Computed values

With DFT-LDA, we obtain for tetragonal (P42/nmc) Hf0.5Zr0.5O2 with Al on 6.25% of the cation sites and Ta on 6.25% of the cation sites (stress-free, one quasi-random Hf14Zr14Al2Ta2O64 cell) (remark: the same calculation in r2SCAN+rVV10 missed its lab check; the tetragonal cell is distorted, and is tetragonal only on average; functionals disagree widely) a tr(ε^S)/3 (static, relative) of 39.3, a lowest eigenvalue of the clamped static dielectric tensor of 19.4, an intermediate principal static κ at fixed strain of 45.9 and a largest principal static dielectric constant at fixed strain of 52.6.
Calculations on an anatase TiO2 supercell of 16 formula units with 1 La and 1 Ta substituting for Ti (most stable of the configurations tested, unstressed C2 structure, axes as in ideal anatase with a ≤ b, single-domain constant-strain values at 0 K) with DFT-LDA (remark: the same calculation in r2SCAN+rVV10 missed its lab check; the cell is polar, so this may be a frozen ferroelectric's response) yield a mean static relative permittivity of 32.9, a total (electronic + ionic) dielectric constant along a of 38.3, a static dielectric constant along b of 38.3 and a c-axis static dielectric constant of 22.0.
Calculations on perovskite BaTiO3 ((110) film clamped to the lattice of SrRuO3, space group Amm2, pseudocubic axes a ≤ b, single domain at 0 K and fixed strain) with GGA-PBEsol (remark: the same calculation in r2SCAN+rVV10 missed its lab check; the cell is polar, so this may be a frozen ferroelectric's response) yield a mean static relative permittivity of 87.4, a zero-frequency dielectric constant for E ⊥ film plane of 41.1, a total (electronic + ionic) dielectric constant along a of 46.5, a static dielectric constant along b of 46.7 and a c-axis static dielectric constant of 169.
With HSE, we obtain for tetragonal (P42/nmc) ZrO2 with Al on 6.25% of the cation sites and F on 3.12% of the anion sites (stress-free, one quasi-random Zr30Al2O62F2 cell) (remark: the same calculation in r2SCAN+rVV10 missed its lab check) a tr(ε^S)/3 (static, relative) of 40.4, a lowest eigenvalue of the clamped static dielectric tensor of 19.2, an intermediate principal static κ at fixed strain of 49.2 and a largest principal static dielectric constant at fixed strain of 52.9.
Calculations on P21/c ZrO2 with 12.5% of the cations replaced by La, charge-balanced by O vacancies at 3.12% site concentration (fully relaxed, single Zr28La4O62 SQS) with r2SCAN+rVV10 yield a tr(ε^S)/3 (static, relative) of 21.0, a lowest eigenvalue of the clamped static dielectric tensor of 18.1, an intermediate principal static κ at fixed strain of 21.5 and a largest principal static dielectric constant at fixed strain of 23.3.
Calculations on Pca2₁ ZrO2 with 3.12% Mg on cation sites, compensated by vacancies on 1.56% of O sites (film orientation (111), -2% biaxial strain, Zr31MgO63 simulation cell, one quasi-random structure) with GGA-PBEsol (remark: not checked against measurements) yield a tr(ε^S)/3 (static, relative) of 25.3, a static dielectric constant normal to the film at fixed strain of 26.9, an average high-frequency dielectric constant ε_∞ of 5.43, a long-axis (a) static dielectric constant, strain-clamped of 21.3, an ε_22^S (static) of 26.3 and a polar-axis (c) static dielectric constant, strain-clamped of 28.2.
With GGA-PBEsol, we obtain for TiO2:Bi (rutile, 2 Bi_Ti + 1 V_O in 12 f.u.) (lowest arrangement found, stress-free, space group Pm, the ideal rutile cell's axes a ≤ b, single domain at 0 K and fixed strain) (remark: the same calculation in r2SCAN+rVV10 missed its lab check; the rutile cell is partly reconstructed; the rutile cell can't hold a distortion that may lower it; a very soft mode makes the permittivity uncertain along one axis; functionals disagree on whether it's polar; the cell is polar, so this may be a frozen ferroelectric's response; undoped rutile TiO2 comes out much too soft) a mean static relative permittivity of 47.3, a total (electronic + ionic) dielectric constant along a of 47.8, a static dielectric constant along b of 47.8 and a c-axis static dielectric constant of 46.2.
With HSE, we obtain for Nb-substituted orthorhombic Pca2_1 ZrO2 (Nb on 12.5% of cation sites) compensated by vacancies on 3.12% of cation sites (fully relaxed, single Zr27Nb4O64 SQS) a tr(ε^S)/3 (static, relative) of 27.5, a long-axis (a) static dielectric constant, strain-clamped of 22.6, an ε_22^S (static) of 28.4 and a polar-axis (c) static dielectric constant, strain-clamped of 31.7.
Calculations on polar orthorhombic (Pca21) Hf0.5Zr0.5O2 with Si on 6.25% of the cation sites ((001) film at -3% biaxial strain, one quasi-random Hf15Zr15Si2O64 cell) with r²SCAN (remark: not checked against measurements) yield a tr(ε^S)/3 (static, relative) of 22.3, a static dielectric constant normal to the film at fixed strain of 25.3, an average high-frequency dielectric constant ε_∞ of 4.82, a long-axis (a) static dielectric constant, strain-clamped of 19.6, an ε_22^S (static) of 22.0 and a polar-axis (c) static dielectric constant, strain-clamped of 25.3.
Calculations on La,Al-codoped m-Hf0.5Zr0.5O2 (P21/c), 6.25% La and 6.25% Al per cation site, compensating V_O on 3.12% of O sites (fully relaxed, single Hf14Zr14La2Al2O62 SQS) with r2SCAN+rVV10 yield a tr(ε^S)/3 (static, relative) of 20.2, a lowest eigenvalue of the clamped static dielectric tensor of 17.3, an intermediate principal static κ at fixed strain of 20.2 and a largest principal static dielectric constant at fixed strain of 23.1.
Calculations on polar Pca2₁ HfO2 with cation-site fractions of 3.12% Ca and 6.25% Nb (fully relaxed, single Hf29Nb2CaO64 SQS) with r2SCAN+rVV10 yield a tr(ε^S)/3 (static, relative) of 22.0, a long-axis (a) static dielectric constant, strain-clamped of 19.7, an ε_22^S (static) of 24.1 and a polar-axis (c) static dielectric constant, strain-clamped of 22.2.
Calculations on tetragonal (P42/nmc) HfO2 with Tm on 12.5% of the cation sites and compensating vacancies on 3.12% of the O sites (stress-free, one quasi-random Hf28Tm4O62 cell) with HSE (remark: the same calculation in r2SCAN+rVV10 missed its lab check; the tetragonal cell is distorted, and is tetragonal only on average; the cell is held, and may deform if free; nearer to cubic than to tetragonal) yield a tr(ε^S)/3 (static, relative) of 26.6, a lowest eigenvalue of the clamped static dielectric tensor of 24.0, an intermediate principal static κ at fixed strain of 26.4 and a largest principal static dielectric constant at fixed strain of 29.3.